Simulation summary

MoWO6 (P4/mmm, tetragonal) / PET-OMat-S (machine-learned potential) / isotropic shear modulus μ (Hill approximation) 127.3 GPa / Hill Young's modulus E_H 316.8 GPa / elastic stiffness constant C11 561.9 GPa / elastic stiffness constant C12 29.41 GPa / elastic stiffness constant C13 28.07 GPa / elastic stiffness constant C33 561.5 GPa
strontiofluorite (strontium fluoride) / GGA-PBE / isotropic shear modulus μ (Hill approximation) 32.01 GPa / Hill Young's modulus E_H 82.51 GPa / elastic stiffness constant C11 116.6 GPa / elastic stiffness constant C12 39.35 GPa / elastic stiffness constant C44 28.23 GPa; vs lab value: shear modulus = 34.6 GPa (fluorite, 300 K, Hill average of single-crystal constants, ultrasonic pulse), Young's modulus = 89 GPa, C11 = 123.5 GPa (fluorite, single crystal, 300 K, ultrasonic), C12 = 43.05 GPa (fluorite, single crystal, 300 K, ultrasonic), C44 = 31.7 GPa (single crystal)
YGaO3 (C2/m) / GGA-PBEsol / isotropic shear modulus μ (Hill approximation) 54.26 GPa / Hill Young's modulus E_H 145.3 GPa / hole eff. mass (directional harmonic avg.) 2.117 mₑ
half-Heusler NiHfSi / PET-OMat-S+D3(BJ) (machine-learned potential) / isotropic shear modulus μ (Hill approximation) 97.57 GPa / Hill Young's modulus E_H 244.6 GPa / elastic stiffness constant C11 306.9 GPa / elastic stiffness constant C12 94.85 GPa / elastic stiffness constant C44 92.29 GPa / VRH Poisson's ratio 0.254
SnSi3 (P3m1, trigonal) / GFN1-xTB (tight binding) / isotropic shear modulus μ (Hill approximation) 31.38 GPa / Hill Young's modulus E_H 82.48 GPa / elastic stiffness constant C11 117.5 GPa / elastic stiffness constant C12 51.01 GPa / elastic stiffness constant C13 44.92 GPa / elastic stiffness constant C33 152.2 GPa
BiSbS2 (P3m1, trigonal) / PET-OMat-S+D3(BJ) (machine-learned potential) / isotropic shear modulus μ (Hill approximation) 18.95 GPa / Hill Young's modulus E_H 49.00 GPa / elastic stiffness constant C11 81.24 GPa / elastic stiffness constant C12 30.14 GPa / elastic stiffness constant C13 27.23 GPa / elastic stiffness constant C33 42.72 GPa
CdHg2SeTe2 (I-4m2, tetragonal) / SevenNet-l3i5 (machine-learned potential) / isotropic shear modulus μ (Hill approximation) 12.32 GPa / Hill Young's modulus E_H 33.25 GPa / elastic stiffness constant C11 58.47 GPa / elastic stiffness constant C12 21.22 GPa / elastic stiffness constant C13 31.85 GPa / elastic stiffness constant C33 44.14 GPa
GaBa2SbO6 (P4/mmm, tetragonal) / MACE-MPA-0 (machine-learned potential) / isotropic shear modulus μ (Hill approximation) 77.12 GPa / Hill Young's modulus E_H 191.0 GPa / elastic stiffness constant C11 244.2 GPa / elastic stiffness constant C12 85.65 GPa / elastic stiffness constant C13 81.01 GPa / elastic stiffness constant C33 147.0 GPa
Ti4MoC2N3 (R3m) / PET-MAD-S 1.6 (machine-learned potential) / isotropic shear modulus μ (Hill approximation) 143.0 GPa / Hill Young's modulus E_H 362.1 GPa / elastic stiffness constant C11 443.3 GPa / elastic stiffness constant C12 156.9 GPa / elastic stiffness constant C13 175.8 GPa / elastic stiffness constant C33 417.9 GPa
delta-WN (P-6m2) / PET-OMAD-S (machine-learned potential) / isotropic shear modulus μ (Hill approximation) 119.1 GPa / Hill Young's modulus E_H 321.8 GPa / elastic stiffness constant C11 557.2 GPa / elastic stiffness constant C12 213.4 GPa / elastic stiffness constant C13 286.0 GPa / elastic stiffness constant C33 573.3 GPa; vs lab value: WN (phase not stated): Young's modulus = 390 GPa (single crystal)
NbAl3C4 (Cmmm, orthorhombic) / PET-OMat-S (machine-learned potential) / isotropic shear modulus μ (Hill approximation) 110.8 GPa / Hill Young's modulus E_H 282.8 GPa / VRH Poisson's ratio 0.277 / polycrystalline P-wave velocity 8.930 km s⁻¹ / aggregate shear-wave velocity V_S 4.963 km s⁻¹ / Θ_D (elastic) 757.8 K
thallium lead iodide (TlPbI3) (Pm-3m, cubic) / GGA-PBEsol / isotropic shear modulus μ (Hill approximation) 6.02 GPa / Hill Young's modulus E_H 16.26 GPa / elastic stiffness constant C11 46.56 GPa / elastic stiffness constant C12 4.04 GPa / elastic stiffness constant C44 1.62 GPa / VRH Poisson's ratio 0.351